Task: estimate the r²SCAN+rVV10 result for KPaSb2 (R-3m, rhombohedral).
Answer: mean electron effective mass 10.00 electron masses

Q: What does r²SCAN+U give for Na2CrCl4 (P21/c)?
A: The mean electron effective mass is 4.00 electron masses.

Task: estimate the DFT (r2SCAN) result for Cs2RbKF4 (P2/m, monoclinic).
Answer: mean electron effective mass 0.46 electron masses

Q: What does DFT (r2SCAN) give for Ba(IO3)2·H2O (C2/c, monoclinic)?
A: The mean electron effective mass is 1.10 electron masses.